When neutral V<sub>Ag</sub> (site 1 of 2) in PdAu<sub>12</sub>Ag<sub>3</sub> in P4/mmm (vs. pure elements, 32 atoms/cell) is calculated with TM (remark: doubtful: it includes the strain energy of another functional's geometry), the formation energy E<sub>f</sub> is 1.2 eV.

We ran HSEsol on Cl<sub>O</sub> (site 1 of 3) in La<sub>2</sub>HfO<sub>5</sub> in C2/c (10% Cl doping) and found that its computed largest spacing between adjacent energy levels near the Fermi level is 2.854 eV, its computed energy gap between occupied and unoccupied states is 1.159 eV, its total magnetic moment per cell is 1 μ_B and its maximum site-projected spin moment is 0.077 μ_B.

When W<sub>Mo</sub> in TiMoN in P4/nmm (1/8 substitution) is calculated with LAK, the DOS near E<sub>F</sub> (about ±0.4 eV) is 0.525 states/eV per atom.

When Sb<sub>O</sub> in AgNCO in P2<sub>1</sub>/m (1/8 substitution) is calculated with RS-DDH (remark: doubtful), the computed largest spacing between adjacent energy levels near the Fermi level is 1.900 eV.

We ran DFT (r2SCAN) on neutral V<sub>Rb</sub> (site 1 of 3) in FrRb<sub>3</sub>Te<sub>2</sub> in P-4m2 (24-atom supercell) and found that its avg. 1NN radial relaxation around the defect (+ outward, − inward) is 0.172 angstrom and its maximum host-atom displacement is 0.205 angstrom.

When Sr2GeO4 in Fddd is calculated with r²SCAN+D3(BJ)-ATM, the formation energy is -2.8 eV/atom.

We ran DFT (PBEsol) on a Va_Cs⁰ center in Cs₂PdI₂Br₄ in No. 139 (36-atom supercell, referenced to the pure elements) and found that its formation energy E<sub>f</sub> is 4.2 eV.

When Zr<sub>Hf</sub> in HfNiAuAl in P-3m1 (1/8 substitution) is calculated with hybrid DFT (HSE06), the DOS near E<sub>F</sub> (about ±0.4 eV) is 0.328 states/eV per atom.

When ZrSn<sub>2</sub>PtSe<sub>8</sub> in C2 is calculated with DFT (r2SCAN), the computed band-gap energy is 0.8 eV.

We ran DFT-LDA on a (110)-oriented surface of TiNb<sub>2</sub>Mo in F-43m (9.1 Å slab) and found that its DOS near E<sub>F</sub> (about ±0.2 eV) is 1.337 states/eV per atom.

We ran DFT (r2SCAN) on a (11-20)-oriented surface of Co<sub>3</sub>Pt<sub>3</sub>Ni in R3m (5.3 Å slab) and found that its E<sub>surf</sub> is 2.1 J/m².

When the (10-10) surface of Ir5Pd in P-3m1 (9.4 Å film) is calculated with BLYP (remark: doubtful: it includes the strain energy of another functional's geometry), the E<sub>surf</sub> is 2.0 J/m².

When a (110)-oriented surface of Sc<sub>3</sub>PdAg<sub>2</sub> in P4/mmm (9.4 Å slab) is calculated with DFT (r2SCAN), the WF is 3.5 eV.

When a (010)-oriented surface of Hf<sub>2</sub>TiCrC<sub>4</sub> in C2/m (6.3 Å slab) is calculated with HSE12s, the DOS near E<sub>F</sub> (about ±0.2 eV) is 0.188 states/eV per atom, the spin polarization around the Fermi energy is 13.30 % and the maximum site-projected spin moment is 1.810 μ_B.

When neutral V<sub>Ba</sub> (site 2 of 2) in BaBr<sub>2</sub> (barium bromide) in P31m (27-atom supercell) is calculated with vdW-DF-C09 (remark: doubtful: the moment doesn't fit the electron count, so bands are partly filled on this k-mesh), the total magnetic moment per cell is 1.854 μ_B and the maximum site-projected spin moment is 0.219 μ_B.

We ran HISS on the (11-20) surface of WCuAl in P3112 (8.8 Å film) and found that its computed band-gap energy is 0.0 eV.